First-principles data

## orthorhombic Na3TaSe2S2 [Fmm2]
r2SCAN+rVV10 shifted to the HSE06 gap results
calculated absorption onset relative to the band gap: 0.04 eV
lowest photon energy with direct absorption coefficient α_dir ≥ 10 μm⁻¹: 3.11 eV
direct-transition absorption coefficient α(589 nm): 0.00 per μm
ideal solar cell efficiency for a 0.5 μm thick absorber with direct absorption only: 8.3 %

## monoclinic GeH2At2 [C2/m]
r2SCAN+rVV10 shifted to the HSE06 gap results
calculated absorption onset relative to the band gap: 0.47 eV
lowest photon energy with direct absorption coefficient α_dir ≥ 10 μm⁻¹: 2.66 eV
direct-transition absorption coefficient α(589 nm): 0.00 per μm
ideal solar cell efficiency for a 0.5 μm thick absorber with direct absorption only: 8.9 %

## orthorhombic Li2SrPH [Cmcm]
r2SCAN shifted to the HSE06 gap results
calculated absorption onset relative to the band gap: 0.40 eV
lowest photon energy with direct absorption coefficient α_dir ≥ 10 μm⁻¹: 3.15 eV
direct-transition absorption coefficient α(589 nm): 0.00 per μm
ideal solar cell efficiency for a 0.5 μm thick absorber with direct absorption only: 9.1 %

## MgHgS2 [P3m1]
r2SCAN shifted to the HSE06 gap results
calculated absorption onset relative to the band gap: 0.02 eV
lowest photon energy with direct absorption coefficient α_dir ≥ 10 μm⁻¹: 2.87 eV
direct-transition absorption coefficient α(589 nm): 4.3 per μm
ideal solar cell efficiency for a 0.5 μm thick absorber with direct absorption only: 27.1 %

## monoclinic Rb3LaCe2Te6 [C2/m]
r2SCAN+rVV10 shifted to the HSE06 gap results
calculated absorption onset relative to the band gap: 1.33 eV
lowest photon energy with direct absorption coefficient α_dir ≥ 10 μm⁻¹: 4.03 eV
direct-transition absorption coefficient α(589 nm): 0.00 per μm
ideal solar cell efficiency for a 0.5 μm thick absorber with direct absorption only: 2.9 %

## monoclinic K3TiS3 [C2/m]
r2SCAN+rVV10 shifted to the HSE06 gap results
calculated absorption onset relative to the band gap: 0.14 eV
lowest photon energy with direct absorption coefficient α_dir ≥ 10 μm⁻¹: 3.31 eV
direct-transition absorption coefficient α(589 nm): 4.5 per μm
ideal solar cell efficiency for a 0.5 μm thick absorber with direct absorption only: 22.5 %

## SrP3 [C2/m]
r2SCAN shifted to the HSE06 gap results
calculated absorption onset relative to the band gap: 0.29 eV
lowest photon energy with direct absorption coefficient α_dir ≥ 10 μm⁻¹: 2.32 eV
direct-transition absorption coefficient α(589 nm): 4.8 per μm
ideal solar cell efficiency for a 0.5 μm thick absorber with direct absorption only: 22.6 %

## orthorhombic LaCuSnSeS2 [Cmcm]
r2SCAN shifted to the HSE06 gap results
calculated absorption onset relative to the band gap: 0.24 eV
lowest photon energy with direct absorption coefficient α_dir ≥ 10 μm⁻¹: 2.68 eV
direct-transition absorption coefficient α(589 nm): 0.00 per μm
ideal solar cell efficiency for a 0.5 μm thick absorber with direct absorption only: 15.8 %

## Eu8(CN)(CN2)3I9 [P3m1]
r2SCAN+rVV10 shifted to the HSE06 gap results
calculated absorption onset relative to the band gap: 0.03 eV
lowest photon energy with direct absorption coefficient α_dir ≥ 10 μm⁻¹: 2.88 eV
direct-transition absorption coefficient α(589 nm): 0.00 per μm
ideal solar cell efficiency for a 0.5 μm thick absorber with direct absorption only: 9.7 %

## triclinic Li5Co3O8 [P1]
r2SCAN+U shifted to the HSE06 gap results
calculated absorption onset relative to the band gap: 0.04 eV
lowest photon energy with direct absorption coefficient α_dir ≥ 10 μm⁻¹: 2.56 eV
direct-transition absorption coefficient α(589 nm): 0.00 per μm
ideal solar cell efficiency for a 0.5 μm thick absorber with direct absorption only: 11.6 %

## Fe2CrTi3(PO4)6 [P1]
r2SCAN+U shifted to the HSE06 gap results
calculated absorption onset relative to the band gap: 0.00 eV
lowest photon energy with direct absorption coefficient α_dir ≥ 10 μm⁻¹: 1.56 eV
direct-transition absorption coefficient α(589 nm): 0.00 per μm
ideal solar cell efficiency for a 0.5 μm thick absorber with direct absorption only: 13.7 %

## orthorhombic Na2Ba4Tc2O11 [Amm2]
r2SCAN shifted to the HSE06 gap results
calculated absorption onset relative to the band gap: 0.08 eV
lowest photon energy with direct absorption coefficient α_dir ≥ 10 μm⁻¹: 1.73 eV

## Li2Rh2US6 [C2/m]
r2SCAN shifted to the HSE06 gap results
calculated absorption onset relative to the band gap: 0.06 eV
lowest photon energy with direct absorption coefficient α_dir ≥ 10 μm⁻¹: 2.28 eV
direct-transition absorption coefficient α(589 nm): 3.5 per μm
ideal solar cell efficiency for a 0.5 μm thick absorber with direct absorption only: 25.0 %

## tetragonal Sr2BiGaO6 [I4/m]
r2SCAN shifted to the HSE06 gap results
calculated absorption onset relative to the band gap: 0.53 eV
lowest photon energy with direct absorption coefficient α_dir ≥ 10 μm⁻¹: 2.71 eV
direct-transition absorption coefficient α(589 nm): 0.018 per μm
ideal solar cell efficiency for a 0.5 μm thick absorber with direct absorption only: 12.2 %

## monoclinic Na3Sc2SbSe6 [C2/m]
r2SCAN shifted to the HSE06 gap results
calculated absorption onset relative to the band gap: 0.34 eV
lowest photon energy with direct absorption coefficient α_dir ≥ 10 μm⁻¹: 2.79 eV
direct-transition absorption coefficient α(589 nm): 0.00 per μm
ideal solar cell efficiency for a 0.5 μm thick absorber with direct absorption only: 7.0 %

## tetragonal RbCuMnTe2 [I-4m2]
r2SCAN+rVV10 shifted to the HSE06 gap results
calculated absorption onset relative to the band gap: 0.17 eV
lowest photon energy with direct absorption coefficient α_dir ≥ 10 μm⁻¹: 3.00 eV
direct-transition absorption coefficient α(589 nm): 0.00 per μm
ideal solar cell efficiency for a 0.5 μm thick absorber with direct absorption only: 9.3 %

## tetragonal RbMg4Sb2As [P4/mmm]
r2SCAN+rVV10 shifted to the HSE06 gap results
calculated absorption onset relative to the band gap: 0.12 eV
lowest photon energy with direct absorption coefficient α_dir ≥ 10 μm⁻¹: 2.76 eV
direct-transition absorption coefficient α(589 nm): 1.7 per μm
ideal solar cell efficiency for a 0.5 μm thick absorber with direct absorption only: 25.8 %

## Na4BiPu3S8 [R-3m]
r2SCAN shifted to the HSE06 gap results
calculated absorption onset relative to the band gap: 0.05 eV
lowest photon energy with direct absorption coefficient α_dir ≥ 10 μm⁻¹: 3.01 eV
direct-transition absorption coefficient α(589 nm): 0.00 per μm
ideal solar cell efficiency for a 0.5 μm thick absorber with direct absorption only: 9.3 %

## monoclinic RbEuPS4 [P21/m]
r2SCAN+rVV10 shifted to the HSE06 gap results
calculated absorption onset relative to the band gap: 0.19 eV
lowest photon energy with direct absorption coefficient α_dir ≥ 10 μm⁻¹: 2.86 eV
direct-transition absorption coefficient α(589 nm): 0.00 per μm
ideal solar cell efficiency for a 0.5 μm thick absorber with direct absorption only: 14.8 %

## triclinic C12H16Cl4N2O6Pt [P-1]
r2SCAN+rVV10 shifted to the HSE06 gap results
calculated absorption onset relative to the band gap: 0.14 eV
lowest photon energy with direct absorption coefficient α_dir ≥ 10 μm⁻¹: 3.02 eV
direct-transition absorption coefficient α(589 nm): 0.00 per μm
ideal solar cell efficiency for a 0.5 μm thick absorber with direct absorption only: 7.1 %

## orthorhombic GeRuS [Pmn21]
r2SCAN shifted to the HSE06 gap results
calculated absorption onset relative to the band gap: 0.34 eV
lowest photon energy with direct absorption coefficient α_dir ≥ 10 μm⁻¹: 2.07 eV
direct-transition absorption coefficient α(589 nm): 12 per μm
ideal solar cell efficiency for a 0.5 μm thick absorber with direct absorption only: 21.1 %

## orthorhombic CsTb2Ag3Se5 [Cmcm]
r2SCAN+rVV10 shifted to the HSE06 gap results
remark: 4f levels left out
calculated absorption onset relative to the band gap: 0.23 eV
lowest photon energy with direct absorption coefficient α_dir ≥ 10 μm⁻¹: 2.94 eV
direct-transition absorption coefficient α(589 nm): 0.43 per μm
ideal solar cell efficiency for a 0.5 μm thick absorber with direct absorption only: 17.0 %

## orthorhombic CuZnO(AsO4) [Pnnm]
r2SCAN shifted to the HSE06 gap results
calculated absorption onset relative to the band gap: 0.05 eV
lowest photon energy with direct absorption coefficient α_dir ≥ 10 μm⁻¹: 2.43 eV
direct-transition absorption coefficient α(589 nm): 0.00 per μm
ideal solar cell efficiency for a 0.5 μm thick absorber with direct absorption only: 18.6 %

## monoclinic Sm2TbYN4 [P2/m]
r2SCAN shifted to the HSE06 gap results
remark: 4f levels left out
calculated absorption onset relative to the band gap: 0.21 eV
lowest photon energy with direct absorption coefficient α_dir ≥ 10 μm⁻¹: 1.13 eV
direct-transition absorption coefficient α(589 nm): 22 per μm
ideal solar cell efficiency for a 0.5 μm thick absorber with direct absorption only: 22.5 %

## tetragonal SrS3 [P-421m]
r2SCAN shifted to the HSE06 gap results
calculated absorption onset relative to the band gap: 0.24 eV
lowest photon energy with direct absorption coefficient α_dir ≥ 10 μm⁻¹: 3.82 eV
direct-transition absorption coefficient α(589 nm): 0.00 per μm
ideal solar cell efficiency for a 0.5 μm thick absorber with direct absorption only: 7.3 %

## monoclinic Cs2Cu2PdBr6 [C2/m]
r2SCAN+rVV10 shifted to the HSE06 gap results
calculated absorption onset relative to the band gap: 0.18 eV
lowest photon energy with direct absorption coefficient α_dir ≥ 10 μm⁻¹: 1.98 eV
ideal solar cell efficiency for a 0.5 μm thick absorber with direct absorption only: 23.1 %

## orthorhombic Na2CaHgSb2 [Pmc21]
r2SCAN+rVV10 shifted to the HSE06 gap results
calculated absorption onset relative to the band gap: 0.19 eV
lowest photon energy with direct absorption coefficient α_dir ≥ 10 μm⁻¹: 1.69 eV
direct-transition absorption coefficient α(589 nm): 35 per μm
ideal solar cell efficiency for a 0.5 μm thick absorber with direct absorption only: 9.8 %

## monoclinic Li2HoSbS4 [P2/m]
r2SCAN shifted to the HSE06 gap results
remark: 4f levels left out
calculated absorption onset relative to the band gap: 0.47 eV
lowest photon energy with direct absorption coefficient α_dir ≥ 10 μm⁻¹: 3.14 eV
direct-transition absorption coefficient α(589 nm): 0.00 per μm
ideal solar cell efficiency for a 0.5 μm thick absorber with direct absorption only: 9.6 %

## rhombohedral Rb2KAg3P2 [R-3m]
r2SCAN+rVV10 shifted to the HSE06 gap results
calculated absorption onset relative to the band gap: 0.01 eV
lowest photon energy with direct absorption coefficient α_dir ≥ 10 μm⁻¹: 2.42 eV
direct-transition absorption coefficient α(589 nm): 3.3 per μm
ideal solar cell efficiency for a 0.5 μm thick absorber with direct absorption only: 21.9 %

## triclinic C16H15N3O5 [P-1]
r2SCAN+rVV10 shifted to the HSE06 gap results
calculated absorption onset relative to the band gap: 1.02 eV
lowest photon energy with direct absorption coefficient α_dir ≥ 10 μm⁻¹: 4.09 eV
direct-transition absorption coefficient α(589 nm): 0.00 per μm
ideal solar cell efficiency for a 0.5 μm thick absorber with direct absorption only: 2.8 %

## monoclinic Sr6Te5Se [C2/m]
r2SCAN+rVV10 shifted to the HSE06 gap results
calculated absorption onset relative to the band gap: 0.71 eV
lowest photon energy with direct absorption coefficient α_dir ≥ 10 μm⁻¹: 3.37 eV
direct-transition absorption coefficient α(589 nm): 0.00 per μm
ideal solar cell efficiency for a 0.5 μm thick absorber with direct absorption only: 2.2 %

## hexagonal Sr5As3H [P63/mcm]
r2SCAN+rVV10 shifted to the HSE06 gap results
calculated absorption onset relative to the band gap: 0.53 eV
lowest photon energy with direct absorption coefficient α_dir ≥ 10 μm⁻¹: 2.51 eV
direct-transition absorption coefficient α(589 nm): 2.3 per μm
ideal solar cell efficiency for a 0.5 μm thick absorber with direct absorption only: 20.0 %